Calculations on the O interstitial near the SiO2/4H-SiC(11-20) interface (0.8 Å from interface 1 in a-SiO2, bonded to 2 Si for q = +1 and to 2 Si for q = -2) with HSE06 (remark: one site in one model; its rebonding leaves an atom further out short of a bond; the defect moves or rebonds away from this site; not converged with the cell's size; its depth differs with its charge; this method missed its lab check) yield a U_eff (q = -1) of 0.99 eV. Calculations on the ligand transfer F* + B(OCH3)3 → OCH3* + BF(OCH3)2, which hands OCH3 to a top Hf atom (originally bonded to 5 F and 3 O) on fluorinated m-HfO2(-111), F areal density 18.3 × 10¹⁴ cm⁻² (1.31 nm² surface cell) with RPBE//r²SCAN+rVV10 (remark: r2SCAN+rVV10 missed its lab check on barriers; a higher saddle may lie on the way; other bonds change too; the barrier may be largely the molecule's release from another site; the product has a lower form; the starting site has a lower form; the surface is metastable, as it has a lower form) yield an overall barrier including desorption (largest rise from any state to a later one) of 1.44 eV. Calculations on the reaction Ba* + F* + HNMe2(g) → Ba(NMe2)* + HF(g) at a top Ba atom (originally bonded to 7 F) on (111) BaF2 (1.48 nm² surface cell) with rev-vdW-DF2//r²SCAN+rVV10 (remark: not checked against measurements) yield a ΔE of ligand uptake of 2.20 eV. Calculations on perovskite CaTiO3 with 4 Ba for Ca and 4 Zr for Ti in 8 formula units (one quasi-random cell, stress-free, space group P1, pseudocubic axes a ≤ b ≤ c) with LDA (remark: not checked against measurements; the perovskite cell's tilts and polarity may come from its cation order) yield a maximum absolute deviation of the lattice angles α, β, γ from 90° of 0.1 °. Calculations on the reaction Ga-O + HCl → Ga-Cl + H-O of one molecule with one Ga-O bond in amorphous Ga2O3 (at one 1.79 Å bond picked for a low transition state and for a low product, with the attacked Ga bonded to 4 O, and the leaving O to 2 Ga at an angle of 103° to the bond) with rev-vdW-DF2 on r²SCAN+rVV10 geometries (remark: the same calculation in r2SCAN+rVV10 missed its lab check on reaction energies; a learned potential made the glass; other bonds change too; the search is unsure in glasses with a metal; the molecule falls apart with no barrier; the attacked bond doesn't fully break) yield a reaction energy relative to the gas-phase molecule and the pristine glass (negative = exothermic) of -1.36 eV. With HSE06 ΔSCF on r²SCAN+rVV10 geometries, we obtain for a Ti atom (in Br2Ti; bonded to 2 Br, and to 2 O of the surface) of the adsorbed product of the step O-H* + O-TiBr3* → (O)2TiBr2* + HBr (earlier: TiBr4 binds at O-H and loses Br as HBr) on hydroxylated anatase TiO2 (001) facet with 4.7 singly coordinated OH groups per nm² (coverage = 0.78/nm2) (remark: not checked against measurements; the real surface's full reconstruction is left out; the product may have lower forms; less sure for a transition metal in a compound) a Ti 2p3/2 BE shift from Ti with 4 bonded Br neighbors in TiBr4 vapor of -1.11 eV. Calculations on the band of the antisymmetric Zn-O stretch of O bonded to four Zn (8 modes per cell) on fluorinated wurtzite ZnO(10-10), with 11.9 F per nm² (cell area 1.3 nm²) with PBEsol yield an avg. bond length (stretching bonds) of 1.965 angstrom. With optB88-vdW//rev-vdW-DF2, we obtain for the reaction CH3OH* → CH3O* + H* on Ru(10-15) precovered with 1.2 DMBD per nm² (1.69 nm² cell, dmbd: 2,3-dimethylbutadiene) (remark: the same calculation in rev-vdW-DF2 missed its lab check on clean surfaces' barriers; the clean surface's cell may differ in width) an ETS(covered) − ETS(clean), both relative to the gas phase of 0.06 eV. Calculations on Si–O bond cleavage in SiF3-OSi(OH)3 (a cluster model of SiO2) by F⁻ in aqueous solution (explicit solvation by 4 further H2O, 1 mol dm⁻³ etchant, by an associative mechanism) with ωB97M-V/C-PCM//B3LYP-D4 (remark: this method missed its lab check) yield a maximum Gibbs energy rise from the reactants or any minimum to a later transition state at 25 °C of 46.6 kJ mol⁻¹ and a log10 of the Eyring rate constant per bond (s⁻¹) at 25 °C and 1 M etchant of 4.6. Calculations on a vanadium atom occupying a Ti lattice site in antiferrodistortive STO (net spin moment: 1 μB for charge 0, 2 μB for charge -1) with HISS (remark: depends on the cell's size; may include a distortion of the host itself; this method missed its lab check) yield a (1−/0) level relative to the valence band maximum of 2.68 eV and a (1−/0) level's depth below the conduction band minimum of 1.38 eV. Calculations on a C atom (in CH3; bonded to 3 H, and to Si of the surface) of reacted AlMe2Cl (split into CH3AlCl2 (with Cl from the slab, on Cl) and CH3 (on Si)) on α-cristobalite SiO2(101) with 4.9 Cl per nm² (coverage 0.61 per nm²) with PBEsol ΔSCF on r²SCAN+rVV10 geometries (remark: its lab check passed, but had no case like this; other products may be lower) yield a C 1s core-level binding energy (CLBE, from the surface's pre-adsorption vacuum level, aligned to one measured peak) of 289.69 eV. With ωB97M-V/SMD//B3LYP-D4, we obtain for the reaction in which HBr cleaves the Ti–N bond of Ti(OH)3-NHTi(OH)3, a model fragment of an oxidised titanium nitride surface, in an aqueous medium (3 more waters included explicitly, 1 mol dm⁻³ etchant with its components already associated, metal first takes up the new ligand) (remark: this method missed its lab check; includes the metal's uptake of water; the metal may hold too few waters; forms with a further bridge, which can be much lower, were left out) an electronic complexation energy (reactant complex minus separated reactants) of -139.2 kJ mol⁻¹, an Eel(TS1, Ti-Br formation) − Eel(separated reactants) of -112.0 kJ mol⁻¹, an electronic energy ΔE of the intact-bond intermediate with a new non-aqua ligand on the metal, measured from the isolated reactants of -128.9 kJ mol⁻¹ and an electronic energy of the exit-channel complex relative to the separated-reactant asymptote of -175.3 kJ mol⁻¹. Calculations on one HF molecule in vitreous GeSe2 (at one cell's bottleneck, in a ring of 13 Ge and 13 Se atoms, centred 2.9 Å from the nearest atom of the undisturbed glass, closest contact H to Se 2.40 Å) with r²SCAN on r²SCAN+rVV10 geometries (remark: not checked against measurements; a learned potential made the glass) yield an overall permeation barrier along the optimal minimum-energy path (MEP) through the glass, referenced to the isolated gas species of -0.07 eV and an energy barrier for diffusion along the easiest path through the glass (highest point minus lowest-energy site) of 0.40 eV. Calculations on the complex formed by an Al atom occupying a Ge lattice site and a F atom occupying an O lattice site in hexagonal germania (charge +1, spin 1/2, about C1 symmetry, nucleus: F with 1 Al at 1.77 Å and 1 Ge at 1.88 Å, part of the defect, 2.87 Å from the atom with the most spin) with PBEsol on HSE06 geometries (remark: HSE06, which gave the structure, may spread the hole too far) yield a local spin population from Voronoi analysis of -0.001 electrons. With r²SCAN+rVV10, we obtain for a vacuum-separated HfO2 (111) slab containing 6 cation layers and constructed from the monoclinic structure (space group P21/c) (adsorbate-free, 2 Gd substituted for Hf and 1 O removed per 49 Å² cell, Gd one cation layer below the outermost) (remark: not checked against measurements) a solution energy relative to bixbyite Gd2O3 and monoclinic HfO2 of 0.148 eV per Gd and a Δ(E_vac,near − E_vac,far) on doping (faces near to and far from the dopants) of -0.83 eV. With TASK on r²SCAN geometries, we obtain for Sn-doped cubic SrTiO3 (Pm-3m) with 3.7% of the Ti sites substituted (6.2×10²⁰ cm⁻³) (periodically doped with neutral impurities, r2SCAN cell parameters from before doping, excluding SOC) (remark: not checked against measurements; forms that distort the whole host were lower) a conduction band velocity normalized to the undoped band's at the level one electron per dopant would reach (corrected for the dopant array's band folding) of 1.02, a spectral weight of the unfolded conduction band at the level corresponding to one electron per dopant of 74 %, a projection of the conduction band onto Sn atoms at the Fermi energy for one electron per dopant atom of 0.0 % and a contribution of the replaced host atom to the conduction band before doping, at the Fermi level for one electron per dopant of 3.6 %. With HISS, we obtain for a Sb-on-Ga antisite defect in zinc-blende gallium antimonide [F-43m, cubic] (net spin moment: 1 μB for charge +1, 0 μB for charge 0) (remark: such values missed their lab check) a Franck–Condon shift dFC in charge state +1, from the geometry of charge state 0 of 0.07 eV, a Huang–Rhys factor S for relaxation in charge state +1 from the geometry of charge state 0 of 6.0, an effective phonon energy ħΩ in charge state +1, along the +1/0 configuration coordinate of 11 meV, a Franck–Condon shift dFC in charge state 0, from the geometry of charge state +1 of 0.07 eV, a Huang–Rhys factor S for relaxation in charge state 0 from the geometry of charge state +1 of 5.7 and an effective phonon energy ħΩ in charge state 0, along the +1/0 configuration coordinate of 11 meV. With HISS, we obtain for interstitial H near the interface of ZrO2/SiO2 on Si(001) (0.7 Å into the amorphous SiO2 from interface 2, the first interface of SiO2 with ZrO2, bonded to 1 O at charge +1, bonded to 2 Zr at charge -1) (remark: one site in one model; the H stays a proton, with its electrons on the stack's own atoms; its depth differs with its charge; the same calculation in HSE06 missed its lab check) a U_eff (q = 0) of -1.59 eV. With CCSD(T)//ωB97X-D3(BJ), we obtain for gaseous Al(CH2tBu)Cl2 (name: dichloro(neopentyl)aluminium) an IE_v of 10.22 eV and an AIE of 9.25 eV. Calculations on the band of the Ga-O stretch of OH bonded to Ga (the higher in wavenumber of 2 such; one mode per cell) at the reacting site before the step O-H* + AlMe3 → O-AlMe2* + CH4 on InGaZnO4 (amorphous, surface OH: 6.9 nm⁻²) (cell area 1.2 nm²) with r²SCAN+rVV10 (remark: one small patch, and a learned potential made the glass) yield an avg. bond length (stretching bonds) of 1.789 angstrom and a bond-parallel Cartesian force constant k∥ between the two bonded atoms of 19.8 eV/Å². Calculations on a surface Al atom (bonded to 6 Al, and to Cl of the adsorbate; 0.3 Å above the adsorbate-free surface's top heavy atom) beside the adsorbed product of the step TaCl5 → TaCl4* + Cl* on adsorbate-free Al(111) (coverage = 0.91/nm2) with RPBE ΔSCF on r²SCAN+rVV10 geometries (remark: its lab check passed, but had no case like this; the product may have lower forms) yield a BE(Al 2p3/2) relative to the Fermi edge with single-line experimental calibration of 73.05 eV and an Al 2p3/2 BE shift from the substrate signal of 0.40 eV. With RPBE on rescaled r²SCAN geometries, we obtain for a free-standing wire, 0.45 nm across and running along [110], of AlOs [Pm-3m, cubic] (5 atoms/cell, cell formula Al3Os2, 300 K, I ∥ wire axis) (remark: not checked against measurements; partly reconstructed from the ideal cut) a ballistic electrical conductance for a chemical potential shift of -0.2 eV of 1.99 G₀, a ballistic electrical conductance for a chemical potential shift of -0.1 eV of 2.16 G₀, a ballistic electrical conductance for a chemical potential shift of +0.1 eV of 2.50 G₀ and a ballistic electrical conductance for a chemical potential shift of +0.2 eV of 2.45 G₀. With RPBE on r²SCAN+rVV10 geometries, we obtain for one Zn atom on a substrate-free 1T-TiS2 single layer with an isolated S vacancy in the upper atomic plane of S (remark: the same calculation in r2SCAN+rVV10 missed its lab check) an adsorption energy at the most stable site, relative to the isolated atom (positive = bound) of 0.37 eV, an energy of the transition state for crossing the sheet, with the free atom as zero of 1.57 eV, an energy at the most stable site relative to an adatom on the pristine sheet of -0.13 eV and a saddle-point energy for permeation through the sheet, relative to an adatom on the pristine sheet of 1.81 eV. With r²SCAN, we obtain for selenium-doped SnO2 (space group P42/mnm) with 3.12% of the oxygen substituted (1.7×10²¹ dopant atoms/cm³) (neutral dopants repeated periodically, r2SCAN lattice constants of the undoped host, site symmetry m (Cs), SOC neglected) (remark: not checked against measurements; another form is close in energy, and other methods may prefer it) an electron–dopant scattering potential (rms matrix element × cell volume) for states 0.82 Å⁻¹ apart and 1.90 eV from the band edge of 45 eV Å³. With rev-vdW-DF2, we obtain for Ta in place of one Ti atom 4.5 Å below the Si-terminated C49-TiSi2(021) surface (axes a < c < b) (remark: the real surface would probably be partly covered by its own adatoms) a Ta height above the topmost atoms of the clean surface of -4.45 angstrom, a displacement Δr of Ta from its nominal lattice site of 0.02 angstrom, a shortest Ta–Si distance of 2.61 angstrom, a Bader charge on Ta of 0.82 e and a maximal displacement magnitude among host atoms of 0.04 angstrom. With optB88-vdW//rev-vdW-DF2, we obtain for the reaction NH* → H* + N* on Al/Co-terminated CoAl(110) precovered with 14.3 Al per nm² (surface cell area 0.91 nm²) (remark: the same calculation in rev-vdW-DF2 missed its lab check on clean surfaces' barriers; the surface itself rearranges) a reverse activation barrier from the separately adsorbed products of 1.94 eV. With HSE06, we obtain for the complex formed by a Zn atom occupying an Al lattice site and an interstitial H atom in α-aluminum oxide (charge -1, spin 1/2, about C3 symmetry, nucleus: H with 1 Zn at 1.77 Å and 1 Al at 1.95 Å, part of the defect and with the most spin) (remark: this charge is never the stable one) a ¹H Fermi contact coupling of 1363 MHz, a ¹H anisotropic hyperfine constant b (A∥ = a + 2b) of 6.20 MHz, a local spin population from Voronoi analysis of 0.634 electrons, a PAW-sphere s spin population of the atom of 0.355 electrons and a p-projected spin magnetization within the atom's PAW sphere of 0.001 electrons. With r²SCAN+rVV10 on rev-vdW-DF2 geometries, we obtain for an ordered monolayer of the alkyne C8H6 (R-C≡CH → RCC* + ½ H2, R = phenyl) on bare (100) surface of TiN (coverage 4.48 molecules nm⁻², 2 per surface cell) (remark: not checked against measurements) a ΔE_rxn per molecule (vs uncoated surface + gas, negative if favourable) of -0.87 eV and a substrate work function before coating of 2.78 eV. Calculations on the complex formed by a Be atom occupying an Al lattice site and a Hf atom occupying an Al lattice site in wurtzite aluminum nitride [P6_3mc, hexagonal] (spin-1/2 center with charge -1 and roughly C1 symmetry) with PBEsol on HSE06 geometries yield a N↑ − N↓ summed over all Al atoms of 0.34 electrons, a N↑ − N↓ summed over all Be atoms of 0.00 electrons, a N↑ − N↓ summed over all Hf atoms of 0.32 electrons and a N↑ − N↓ summed over all N atoms of 0.34 electrons. Calculations on the complex formed by a Cl atom occupying an O lattice site and a Sr atom occupying a Zr lattice site in monoclinic zirconium dioxide (charge -1, on the O site with 3 Zr at 2.05 to 2.16 Å, atom: Sr with 6 O at 2.29 to 2.51 Å and 1 Cl at 2.75 Å, part of the defect) with r²SCAN yield a Sr Bader charge q (ground state) of 1.58 e. With HISS, we obtain for a vacancy of Ga next to interstitial F in wurtzite GaN [P63mc] (net spin 1 μB at charge -1 and 0 μB at charge -2) (remark: such barriers missed their lab check, and real ones can be far lower) an Eb,n (classical, CC diagram, q = -1 before capture) of 0.26 eV, a Marcus barrier height for electron trapping at the defect with charge -1 of 0.27 eV and a hole capture barrier from Marcus theory (initial charge state -2) of 0.92 eV. With RPBE on r²SCAN geometries, we obtain for Sc dissolved in trinickel silicide [Pm-3m, cubic] (Δμi ≤ 0 and vacancy E_f ≥ 0 as the only bounds on the rich limits, no limits from other compounds) (remark: the same calculation in r2SCAN missed its lab check; this route is in doubt) an activation energy for Ni-vacancy-mediated diffusion at equilibrium under Ni-rich conditions, referenced to the most stable site of 3.56 eV and a Q (V_Ni mechanism, equilibrium, Si-rich, from the most stable site) of 1.49 eV.